{"formula": "hexagonal C2SiZr (10-10)", "sg": "P6_3mc", "case": "8.5 Å film", "xc": "PBE", "E_vac − E_CBM [eV]": 2.9}
{"formula": "orthorhombic AlAs3GaIn", "sg": "Imm2", "xc": "rev-vdW-DF2", "computed HOMO-LUMO gap [eV]": 0.173}
{"formula": "thortveitite (Sc2Si2O7)", "sg": "C2/m", "case": "Hf substituting for Sc, 1 in 6", "xc": "LDA", "remark": "doubtful", "M_tot per cell [μB]": 0.407, "highest spin moment of any atom [μB]": 0.050}
{"formula": "MoP", "sg": "P-6m2", "case": "(11-20) surface, 8.0 Å film", "xc": "PBE", "remark": "doubtful: it includes the strain energy of another functional's geometry", "E_surf [J m⁻²]": 2.5}
{"formula": "orthorhombic ordered Hf0.75Ti0.25O2 (0 1 0)", "sg": "Immm", "case": "10.0 Å film", "xc": "HSEsol", "computed lowest direct band-gap energy E_dir [eV]": 3.799}
{"formula": "rhombohedral HgMgSeTe (11-20)", "sg": "R3m", "case": "6.7 Å film", "xc": "WC", "ionization potential (IP) [eV]": 5.4}
{"formula": "trigonal ordered ZnS0.75Se0.25", "sg": "P3m1", "case": "neutral Va_Zn defect (site 1 of 4), 32-atom cell, from the pure elements", "xc": "PBEsol+D3(BJ)", "remark": "doubtful: it includes the strain energy of another functional's geometry", "E_form [eV]": 3.6}
{"formula": "zinc-blende AlAs", "sg": "F-43m", "xc": "PBE", "static relative permittivity": 12, "measured": "static permittivity 10.06 (zincblende)"}
{"formula": "ZrOS", "sg": "P213", "xc": "SCAN", "computed width of the largest electronic gap close to EF [eV]": 2.856, "computed HOMO-LUMO gap [eV]": 2.856}
{"formula": "orthorhombic C2MoTa (1 0 0)", "sg": "Imm2", "case": "4.4 Å film", "xc": "vdW-DF2", "mean density of states in a window of roughly ±0.2 eV centred on EF [states/eV per atom]": 0.726}
{"formula": "orthorhombic Cu2NiSn", "sg": "Pmmn", "xc": "PW91", "mean density of states in a window of roughly ±0.2 eV centred on EF [states/eV per atom]": 0.418}
{"formula": "triclinic AgAuK2O4", "sg": "P-1", "xc": "SevenNet-l3i5+D3(BJ) (machine-learned potential)", "formation energy per atom [eV per atom]": -0.7}